Computed values

At the r²SCAN+rVV10 level, the reaction Ru(tmm)(CO)3 → Ru(tmm)(CO)2* + CO* (Ru(tmm)(CO)3 = tricarbonyl(trimethylenemethane)ruthenium) at a full inhibitor layer of (dimethylamino)trimethylsilane (bound by SiMe3(NMe2) → SiC5H14N* + ½ H2; 2.0 per nm²), less one molecule per cell, on bare Cu(100) (1.01 nm² cell) shows a Bader charge of the reacting Cu atom at the transition state of 0.17 e, a Bader charge of the reacting Ru atom at the transition state of 0.58 e and a Bader charge of the reacting C atom at the transition state of 0.74 e.